First-principles data

According to r2SCAN+U, a KLi₈CuCo₅Si₅O₂₀(010) slab in Pc, #7 (on: cation) has an Ead of CO on a metal(loid) cation of -1.52 eV, an Ead of H₂O on a metal(loid) cation of -0.71 eV and a cation-site adsorption energy of CO relative to that of H₂O of -0.81 eV. At the r2SCAN+U level, a MnO(100) slab in I4̄m2, #119 (on: cation) shows an Ead of CO on a metal(loid) cation of -0.55 eV. At the r2SCAN+U level, a Ra₂CePtO₆(101̄0) slab in P6₃/mmc, #194 shows an Ead of CO on a metal(loid) cation of -1.55 eV. According to r2SCAN+U, a CuNiVO₄(010) slab in Cmcm, #63 (on: cation) has an Ead of CO on a metal(loid) cation of -0.90 eV, an Ead of H₂O on a metal(loid) cation of -0.98 eV and a cation-site adsorption energy of CO relative to that of H₂O of 0.08 eV. According to r2SCAN, a Cu₂W₄O₁₃(001) slab in P1̄, #2 (on: cation) has an Ead of CO on a metal(loid) cation of -1.00 eV, an Ead of H₂O on a metal(loid) cation of -1.05 eV and a cation-site adsorption energy of CO relative to that of H₂O of 0.05 eV. At the r2SCAN level, a Ni₂Cr₃O₁₂(011) slab in P2₁/c, #14 (on: cation) shows an Ead of CO on a metal(loid) cation of -0.71 eV and an Ead of H₂O on a metal(loid) cation of -1.12 eV. At the r2SCAN+U level, a CuMn₃O₇(001) slab in P1̄, #2 (on: cation) shows an Ead of CO on a metal(loid) cation of -0.66 eV. At the r2SCAN+U level, the (101) surface of CsCuMo3O10 in Pnma (on: cation) shows an Ead of CO on a metal(loid) cation of -1.26 eV, an Ead of H₂O on a metal(loid) cation of -0.92 eV and a cation-site adsorption energy of CO relative to that of H₂O of -0.34 eV.